Within r²SCAN+rVV10, CsMgSiTe<sub>3</sub> (space group Pbcn) is found to have an enthalpy of formation of -0.81 eV/atom.
Within r²SCAN, Ge<sub>2</sub>Li<sub>2</sub>Mg<sub>3</sub>Se<sub>8</sub> (space group P2<sub>1</sub>) is found to have an enthalpy of formation of -0.99 eV/atom.
Within r²SCAN+rVV10, Se<sub>5</sub>Ti (space group Cmcm) is found to have an enthalpy of formation of -0.65 eV/atom.
Within r²SCAN, NbO<sub>8</sub>TlV<sub>2</sub> (space group Pbcm) is found to have an enthalpy of formation of -2.43 eV/atom.
Within r²SCAN, HfRu<sub>3</sub>Ti<sub>2</sub> (space group P-3m1) is found to have an enthalpy of formation of -0.81 eV/atom.
Ba<sub>3</sub>Ca<sub>3</sub>Li<sub>8</sub>N<sub>12</sub>Si<sub>4</sub> (space group C2/m) was studied in r²SCAN+rVV10, where its enthalpy of formation equals -1.11 eV/atom.
Experiment gives GeS (orthorhombic, Pnma) a formation enthalpy of -69 kJ/mol. Within r²SCAN, germanium monosulfide (space group Pmc2<sub>1</sub>) is found to have an enthalpy of formation of -0.23 eV/atom.
Within r²SCAN+rVV10, CaCdO<sub>14</sub>Ta<sub>3</sub>Tl<sub>3</sub> (space group R-3m) is found to have an enthalpy of formation of -2.26 eV/atom.